Crystal & Case & Method & Remark & Result \\
\hline
bilayer of WSSe (Se-W-S from the bottom) on MoSe2 in AbA AcA stacking & stacking order: bottom → top, anions: uppercase, in-plane lattices: strained to match & optB86b-vdW & not checked against measurements & electrostatic potential jump from the vacuum below to the vacuum above -696.6 mV \\
two-layer MoSe$_2$/MoSSe heterostack (bottom to top: MoSe$_2$, then S-Mo-Se, on sites AbA CaC) & stacking order: bottom → top, anions: uppercase, in-plane lattices: strained to match & optB86b-vdW & not checked against measurements & electrostatic potential jump from the vacuum below to the vacuum above 687.6 mV; interlayer C-mode frequency (rigid-layer approximation) 17.7 1/cm; interlayer breathing mode frequency in the rigid-layer approximation 31.1 1/cm \\
bilayer of WSSe (Se-W-S from the bottom) on MoSSe (Se-Mo-S from the bottom) in AbA BaB stacking & stacking order: bottom → top, anions: uppercase, in-plane lattices: strained to match & rev-vdW-DF2 & not checked against measurements & electrostatic potential jump from the vacuum below to the vacuum above -1334.4 mV; interlayer C-mode frequency (rigid-layer approximation) 18.5 1/cm; interlayer breathing mode frequency in the rigid-layer approximation 32.0 1/cm \\
antiparallel bilayer of MoSe2 in AbA BaB stacking & registry given bottom first, anions in caps & rev-vdW-DF2 in Quantum ESPRESSO on VASP's geometries & not checked against measurements & electrostatic potential jump from the vacuum below to the vacuum above 0.0 mV \\
5-layer stack of BN in Ab Ba Cb Bc Cb stacking & registry given bottom first, anions in caps & HSE06-D3(BJ) on r²SCAN+rVV10 geometries & not checked against measurements & electrostatic potential jump from the vacuum below to the vacuum above -118.7 mV; vertical electric polarisation P_2D (upwards taken as positive) -1.051 pC/m \\
untwisted double-layer WSe$_2$ with staggered AbA BcB stacking order & in-plane lattice strained +4% along both axes, site letters run upward, cations lowercase and anions uppercase & HSE06-D3(BJ) on r²SCAN+rVV10 geometries & not checked against measurements & electrostatic potential jump from the vacuum below to the vacuum above -57.4 mV \\
an antiparallel bilayer of SnSe2 in AbC AcB stacking & under a vertical pressure of 1 GPa, sites lettered from the bottom, anions in capitals & HSE06-D3(BJ) on r²SCAN+rVV10 geometries & not checked against measurements & electrostatic potential jump from the vacuum below to the vacuum above 23.2 mV \\
a parallel bilayer of WS2 in AbA BcB stacking & under a vertical pressure of 8 GPa, sites lettered from the bottom, anions in capitals & rev-vdW-DF2 & not checked against measurements & electrostatic potential jump from the vacuum below to the vacuum above -148.8 mV; interlayer C-mode frequency (rigid-layer approximation) 33.9 1/cm; interlayer breathing mode frequency in the rigid-layer approximation 58.8 1/cm; splitting between the two highest valence bands at K 180 meV; average electrostatic potential at the top-layer atoms relative to the bottom-layer atoms -147.2 mV \\
a stack of MoSe2, WSe2 and MoSe2 (bottom to top) in AbA CaC AbA stacking & sites lettered from the bottom, anions in capitals, strained to a common lattice & HSE06-D3(BJ) on r²SCAN+rVV10 geometries & not checked against measurements & electrostatic potential jump from the vacuum below to the vacuum above 0.0 mV; vertical electric polarisation P_2D (upwards taken as positive) 0.000 pC/m \\
parallel bilayer of GaS on H-MoTe2 in AbA AbbA stacking & stacking order: bottom → top, anions: uppercase, in-plane lattices: strained to match & HSE06-D3(BJ) on r²SCAN+rVV10 geometries & not checked against measurements & electrostatic potential jump from the vacuum below to the vacuum above 29.1 mV \\
antiparallel SnS$_2$/GaS heterobilayer with AbbA CbA stacking (SnS$_2$ on top) & stacking order: bottom → top, anions: uppercase, in-plane lattices: strained to match & rev-vdW-DF2 & not checked against measurements & electrostatic potential jump from the vacuum below to the vacuum above -49.4 mV; interlayer C-mode frequency (rigid-layer approximation) 18.4 1/cm; interlayer breathing mode frequency in the rigid-layer approximation 30.8 1/cm \\
bilayer of H-WSTe (Te-W-S from the bottom) on MoSe2 midway between AbA BcB and AbA CaC stacking & stacking order: bottom → top, anions: uppercase, in-plane lattices: strained to match & rev-vdW-DF2 & not checked against measurements & electrostatic potential jump from the vacuum below to the vacuum above -1245.9 mV \\
parallel bilayer of GaSe-type AlTe on InSe midway between AbbA BccB and AbbA CaaC stacking & stacking order: bottom → top, anions: uppercase, in-plane lattices: strained to match & optB86b-vdW & not checked against measurements & electrostatic potential jump from the vacuum below to the vacuum above 153.6 mV \\